{"formula": "Si₂GeN₄(010)", "sg": "P2₁/m", "case": "5.9 Å film", "xc": "DFT-HSE06", "calculated Eg [eV]": 2.94}
{"formula": "Bi3GaBr3", "sg": "Pm-3m", "xc": "DFT-r2SCAN", "calculated Eg [eV]": 0.00}